gas-phase ion-pair formation e⁻ + SiCl2(thf) → SiCl2⁻ + THF⁺ + e⁻, thf: tetrahydrofuran | PBE0-D3(BJ)//ωB97X-D3(BJ) (remark: not checked against measurements) | thermochemical reaction threshold ΔE(0 K): 8.57 eV
a-InGaZnO (In:Ga:Zn = 5:1:3), Zn atom (bonded to 4 O; 3.56 Å from the defect) at interstitial H (charge +1; as a hydroxyl; nearest metals Ga at 2.4 Å, Zn at 2.5 Å, Zn at 2.6 Å, Zn at 3.1 Å and Ga at 3.2 Å) | DFT (r2SCAN) (remark: not checked against measurements; a learned potential made the glass; includes a lasting rearrangement of the glass; without the cell's charged background, about 0.2 eV higher per unit of positive charge; with the core hole its sign may differ) | Zn 1s binding energy shift in the initial-state approximation, relative to the Zn mean in the pristine film: 0.17 eV | Zn 1s BE shift (initial state only, same atom, defective minus pristine): -0.11 eV
reaction MoF* → Mo* + F* on Mo(110) precovered with 10.7 F per nm², supercell area of 1.12 nm² | harmonic transition-state theory on RPBE//rev-vdW-DF2 (remark: the layer rearranges into a higher form than its reference, and a lower one may exist; the layer has a lower arrangement that the search missed; the saddle has no imaginary mode on a rigid slab) | log10 of the forward rate constant in s⁻¹ at 200 °C: 4.4 | log10 of the forward rate constant in s⁻¹ at 300 °C: 5.7 | log10 of the forward rate constant in s⁻¹ at 400 °C: 6.6 | log10 of the reverse rate coefficient in s⁻¹ per surface site at 300 °C, for unit coverages of the reacting species: 8.9
the gas-phase abstraction Si(CH3)4 + OH → Si(CH2)(CH3)3 + H2O | transition-state theory with Eckart tunneling on CCSD(T)//ωB97X-D3(BJ) (remark: this method's rates of abstraction were about tenfold off measurements) | log10 of the high-pressure-limit rate constant (cm³ molecule⁻¹ s⁻¹) at 100 °C: -12.8 | log10 of the high-pressure-limit rate constant (cm³ molecule⁻¹ s⁻¹) at 200 °C: -12.6 | log10 of the high-pressure-limit rate constant (cm³ molecule⁻¹ s⁻¹) at 300 °C: -12.5 | log10 of the high-pressure-limit rate constant (cm³ molecule⁻¹ s⁻¹) at 400 °C: -12.3
clean monoclinic HfO2(-111) surface, surface Hf atom (bonded to 7 O, and to O of the adsorbate; 1.5 Å below the adsorbate-free surface's top heavy atom) beside reacted H2O2 (split into HO2 (on Hf) and H (on O)), adsorbate coverage of 0.76 per nm² | r2SCAN ΔSCF on r2SCAN+rVV10 geometries (remark: its lab check passed, but had no case like this; other products may be lower; less sure for a transition metal in a compound) | Hf 4f7/2 chemical shift referenced to the substrate's own Hf 4f7/2 line: 0.17 eV | ΔBE_initial(Hf 4f7/2) vs. substrate peak: 0.08 eV | final-state (screening) contribution to the Hf 4f7/2 binding energy shift from the substrate line: 0.09 eV
single Cu adatom on Ru(0001) with 0.25 ML Ag substituted into the top layer | transition-state theory on PBEsol (remark: not checked against measurements; the added element's arrangement is assumed) | jump rate per path along the easiest diffusion direction at 25 °C: 14000 s⁻¹ | jump rate per path along the easiest diffusion direction at 100 °C: 630000 s⁻¹ | jump rate per path along the easiest diffusion direction at 250 °C: 4.7e+07 s⁻¹ | jump rate per path along the easiest diffusion direction at 400 °C: 5.2e+08 s⁻¹
gas-phase reaction SiCl(CH3)3 + SiH3N(CH3)2 → SiCl(CH3)2(N(CH3)2) + SiH3CH3 | transition-state theory with Eckart tunneling on ωB97M-V//ωB97X-D3(BJ) (remark: not checked against measurements) | log10 of the high-pressure-limit rate constant (cm³ molecule⁻¹ s⁻¹) at 100 °C: -41.0 | log10 of the high-pressure-limit rate constant (cm³ molecule⁻¹ s⁻¹) at 200 °C: -35.9 | log10 of the high-pressure-limit rate constant (cm³ molecule⁻¹ s⁻¹) at 300 °C: -32.5 | log10 of the high-pressure-limit rate constant (cm³ molecule⁻¹ s⁻¹) at 400 °C: -30.1
4H-SiC (P6_3mc), Er substituting for Si, Wyckoff 2a site, 4-fold coordinated by C, mean neighbour distance 1.88 Å | DD-RSH-CAM (remark: this method missed its lab check on levels) | no-phonon line energy for electron trapping by the defect in charge state 0: 2.44 eV | relaxation energy for electron capture in charge state 0: 0.49 eV | ⟨ħω⟩ (e⁻ capture, initial q = 0): 75 meV | HR factor S, lower limit (e⁻ capture, charge state 0): 6.5 | classical barrier for nonradiative electron capture in the 0 charge state: 1.97 eV | free-to-bound emission peak (radiative electron capture, initial q = 0): 1.96 eV
a-InGaZnO (In:Ga:Zn = 1:3:6), Zn atom (neighbours O at 1.90, 1.92 and 2.01 Å; nearest metal Ga at 2.83 Å; 2.14 Å from the defect) at an O vacancy (charge +1; the missing O was bonded to 1 Ga and 3 Zn; nearest metals Ga at 1.8 Å, Zn at 1.9 Å, Zn at 2.1 Å, Zn at 2.6 Å and Zn at 3.3 Å) | HSE06 on r2SCAN geometries (remark: not checked against measurements; a learned potential made the glass; the isotropic part lacks core polarization; this form is never the stable one in HSE06) | A_iso(⁶⁷Zn): 31.2 MHz | ⁶⁷Zn hyperfine principal value (smallest in magnitude): 24.7 MHz | ⁶⁷Zn hyperfine tensor eigenvalue of second-largest magnitude: 27.8 MHz | largest-magnitude principal value of the ⁶⁷Zn hyperfine tensor: 41.1 MHz
substitutional defect Y_Mo in an unsupported 2H-MoTe2 sheet one monolayer thick | hybrid DFT (HSE06) (remark: a lower bound, as the guest's own compounds aren't counted; not checked against measurements) | neutral defect formation energy under Mo-rich conditions, with μ_Y referenced to hcp Y: -0.57 eV | neutral defect formation energy under Te-rich conditions, with μ_Y referenced to hcp Y: -1.57 eV
loss of one H atom from adsorbed Co(C2H5)Cl to the Al/Co-terminated CoAl(110) surface, leaving Co(C2H4)Cl* and H* | RPBE//rev-vdW-DF2 (remark: the program warned about an electronic state; the barrier may be too low, as DFT didn't follow the whole path) | forward activation barrier from the adsorbed reactant: 0.82 eV
amorphous Ga2O3, O atom (bonded to 3 Ga; 2.90 Å from the defect) at an O vacancy holding one H (charge -1; as H on metal; the missing O was bonded to 3 Ga; nearest metals Ga at 1.3 Å, Ga at 1.6 Å, Ga at 2.6 Å, Ga at 3.5 Å and Ga at 3.5 Å) | DFT (r2SCAN) (remark: such values missed their lab check; a learned potential made the glass; metals trap two of the electrons, and in HSE06 such forms are almost never as stable as charge +1) | C_Q (e²qQ/h) of ¹⁷O: 5.09 MHz | electric field gradient asymmetry parameter: 0.35
gas-phase reaction Ag(NH2) → Ag + NH2 | CCSD(T)//PBE0-D3(BJ) (remark: not checked against measurements) | bond dissociation energy at 298 K (as an enthalpy): 183.8 kJ/mol
underdense amorphous InGaZnO4 of density 5.24 g/cm³, O atom (bonded to 2 In, 1 Ga and 1 Zn; 2.99 Å from the defect) at an O vacancy holding two H (charge 0; as two H on metals; the missing O was bonded to 2 In and 2 Zn; nearest metals In at 1.9 Å, In at 2.2 Å, Zn at 2.3 Å, Zn at 2.3 Å and Ga at 3.4 Å) | LAK on r2SCAN geometries (remark: such values missed their lab check; a learned potential made the glass) | C_Q (e²qQ/h) of ¹⁷O: -2.57 MHz
clean Si(001)-2×1 with rebonded SB steps, reaction Ge2H6(g) → Ge2H5* + H* (dissociative adsorption) at two neighbouring rebonded atoms at a step's foot (bare Si and bare Si), 4.73 nm² cell | r2SCAN+rVV10 (remark: a structure isn't fully relaxed; the steps were kept buckled, though a level form with spins is lower in some methods) | Ge–Si distance for the bond formed in the reaction, in the product: 2.39 Å | H–Si distance for the bond formed in the reaction, in the product: 1.49 Å
dried amorphous SiO2, with strained, exposed Si and 1.4 free OH per nm², surface O atom (bonded to Si, and to Ga of the adsorbate; 0.8 Å below the adsorbate-free surface's top heavy atom) beside reacted GaEt3 (split into C4H10Ga (on O) and C2H5 (on Si)), coverage 0.69 per nm² | r2SCAN on r2SCAN+rVV10 geometries (remark: one small patch, and a learned potential made the glass; the surface is metastable, as it has a lower form; other products may be lower) | Bader charge on O in the ground state: -1.48 e | QTAIM charge of O in the presence of the core hole, including the hole's charge: -0.84 e
free-standing TiO2 in the rutile structure (P42/mnm, (110) slab, thickness = 4 cation layers), 2 by 1 cell, each surface having taken up 4 HF for every 38 Å² | one-shot HSE06 on r2SCAN+rVV10 orbitals and geometries (remark: not checked against measurements; some molecules are loosely bound and turn easily; sensitive to the arrangement of H) | change in ionization potential relative to the bare film (from the bulk VBM, averaged over both surfaces): 0.77 eV
tetragonal P42/nmc phase of Hf0.5Zr0.5O2 with Gd (12.5% of cation sites) and Ge (6.25% of cation sites), charge-balanced by vacancies on 3.12% of the O sublattice, stress-free, Hf13Zr13Gd4Ge2O62 SQS supercell, one configuration | HSE06 on r2SCAN+rVV10 geometries (remark: not checked against measurements; 4f levels left out) | E_HOMO − E_HOMO(polar Pca2_1 phase), anion-aligned: 0.05 eV | E_CBM − E_CBM(polar Pca21 phase), aligned at the anions: 0.33 eV
2H-AlN, As substituting for Al, charge state +2, free-carrier scattering neglected, directionally averaged | HSE06 (partly with r2SCAN force constants) + T-matrix and Boltzmann transport (remark: the same calculation in r2SCAN missed its lab check on dopants that give free carriers; the defect's scattering is probably a little low) | κ_lat(300 K) at a defect concentration of 1×10¹⁷ cm⁻³: 340 W m-1 K-1 | lattice component of the thermal conductivity at 300 K with 1 × 10¹⁸ defects per cm³: 336 W m-1 K-1 | κ_L at 300 K with 1 × 10¹⁹ defects/cm³: 302 W m-1 K-1 | phononic thermal conductivity at 300 K with 1 × 10²⁰ defects per cubic centimeter: 180 W m-1 K-1 | lattice thermal conductivity κ_L (300 K, 1e21 defects/cm³): 64.6 W m-1 K-1
vacuum-separated Hf0.5Zr0.5O2 (110) slab containing 8 cation planes and constructed from the non-centrosymmetric orthorhombic structure (space group Pca2_1), polarization along c, alternating Hf and Zr planes, 1 O per 37 Å² cell on each surface replaced by 2 F each | r2SCAN+rVV10 (remark: not checked against measurements) | deviation of the cation interplanar spacing d_1,2 from its bulk value (planes indexed from the surface, averaged over the two film surfaces): -6.3 % | deviation of the cation interplanar spacing d_2,3 from its bulk value (planes indexed from the surface, averaged over the two film surfaces): 2.8 % | deviation of the cation interplanar spacing d_3,4 from its bulk value (planes indexed from the surface, averaged over the two film surfaces): -1.2 % | deviation of the cation interplanar spacing d_4,5 from its bulk value (planes indexed from the surface, averaged over the two film surfaces): 0.6 %
gas-phase dissociative ionization e⁻ + GeH2(OMe)2 → GeH2(OMe)⁺ + OCH3 + 2 e⁻ | PBE0-D3(BJ)//ωB97X-D3(BJ) (remark: not checked against measurements) | thermochemical reaction threshold ΔE(0 K): 10.97 eV
gaseous TaCl4(NMe2), name: tetrachloro(dimethylamido)tantalum | B2GP-PLYP-D3(BJ)//ωB97X-D3(BJ) (remark: not checked against measurements) | first vertical ionization energy: 9.76 eV | adiabatic ionisation potential (AIP): 8.55 eV | vertical electron affinity: 1.56 eV | adiabatic electron affinity E_ea: 1.87 eV | vertical detachment energy of the anion: 2.20 eV
electron-impact ion-pair formation from gas-phase IrBr(CO) producing IrBr⁻ and CO⁺ | PBE0-D3(BJ)//ωB97X-D3(BJ) (remark: not checked against measurements; a ground state's spin is unsure) | thermochemical reaction threshold ΔE(0 K): 14.84 eV
the gas-phase reaction Al(CH3CH(CH3)O)(N(CH3)2)2 → Al(CH3CH(CH3)O)(N(CH3)2) + N(CH3)2 | PBE0-D3(BJ) (remark: not checked against measurements) | molar reaction enthalpy at 298 K: 359.0 kJ/mol | Δ_rS(298 K, 1 bar): 197 J/(mol K)
the gas-phase dissociative electron attachment e⁻ + LaCl2(NCO) → LaCl(NCO) + Cl⁻ | ωB97M-V//ωB97X-D3(BJ) (remark: not checked against measurements) | thermochemical reaction threshold ΔE(0 K): 1.82 eV
near-interface V_O in a HfO2/SiO2/Si(001) heterostructure, 0.1 Å into the amorphous SiO2 from interface 2, the first interface of SiO2 with HfO2, at a site bonded to 2 Hf + 1 Si | DFT (r2SCAN) (remark: one site in one model; not converged with the cell's size; the same calculation in HSE06 missed its lab check) | (+2/0) charge transition level above the Si VBM: 0.07 eV
excess K atom in non-crystalline Zr2Al2O7, Fermi energy at midgap | DD-PBE0 on r2SCAN geometries (remark: not checked against measurements; a learned potential made the glass) | equilibrium charge state: 1 e
transition state of the gas-phase reaction SiCl(CH3)3 + Si(OH)3(Si(OH)3) → Si(CH3)3(Si(OH)3) + SiCl(OH)3, singlet path; second reactant: a molecular model of an oxygen vacancy, which is an Si-Si bond; surface modeled: silica | ωB97X-D3(BJ) (remark: another of the model's groups binds in the highest saddle, which may lie too low) | d(Si–Cl) of the forming bond: 3.04 Å | BO_Mayer(Si–Cl) of the forming bond: 0.19
α-Al2O3 (R-3c), Hf on Al's site, charge 0, spin 1/2, about C3 symmetry, nucleus: O with 3 Al at 1.84 to 2.00 Å and 1 Hf at 2.17 Å, 2.17 Å from the atom with the most spin, mean of 3 alike | r2SCAN on HSE06 geometries (remark: in a test radical the isotropic part was over 25% off the all-electron value) | isotropic hyperfine parameter a for ¹⁷O: -17.9 MHz | anisotropic ¹⁷O hyperfine coupling constant b (A∥ = a + 2b): -2.63 MHz
Fe on Mo's site in free-standing monolayer 2H-MoS2 | hybrid DFT (HSE06) (remark: such sites, shapes and spins missed their lab check) | nearest-neighbor Fe–S distance in charge state +2: 2.31 Å | net atomic charge of Fe from Bader analysis, charge state +2: 0.84 e | nearest-neighbor Fe–S distance in charge state +1: 2.31 Å | net atomic charge of Fe from Bader analysis, charge state +1: 1.01 e | nearest-neighbor Fe–S distance in charge state 0: 2.31 Å | net atomic charge of Fe from Bader analysis, charge state 0: 1.05 e
Ir (fcc) sigma-9 (114)[1-10] symmetric tilt boundary containing C, one impurity atom per 1.25 nm² | RPBE (remark: only its sign in r2SCAN was checked against measurements; the parted cell's thin grains changed as it relaxed) | Rice-Wang change in work of separation per solute atom, solute at its most stable site on either fracture surface (negative if embrittling): -0.79 eV
HfO2 in the centrosymmetric orthorhombic Pbcn structure with lanthanum and gadolinium substituting for 3.12% and 3.12% of the cations, respectively, and charge-balancing vacancies at 1.56% of the oxygen positions, stress-free, Hf30LaGdO63 SQS supercell, one configuration | DFT (r2SCAN) (remark: not checked against measurements) | min(a_pc, b_pc, c_pc): 4.950 Å | intermediate pseudo-cubic cell parameter: 5.240 Å | maximum pseudocubic lattice parameter: 5.720 Å